First-principles data

According to r2SCAN with HSE06 band edges, a lithium atom occupying a cadmium lattice site (LiCd) in Mg$_{2}$CdZnS$_{4}$ [I$\bar{4}$2m, #121] (remark: further charges may be stable) has an acceptor ionization energy (0/-) of 0.87 eV and a transition level ε(0/-) measured down from the CBM of 2.59 eV. According to PBE0, a magnesium atom occupying a zinc lattice site next to a fluorine atom occupying an oxygen lattice site (MgZn–FO) in wurtzite ZnO has a binding energy E$_{b}$ for ($\mathrm{F_{O}}$–$\mathrm{Mg_{Zn}}$) (q = +1) formed from $\mathrm{F_{O}}$ (q = +1) + $\mathrm{Mg_{Zn}}$ (q = 0) (energy released on pairing) of 0.06 eV.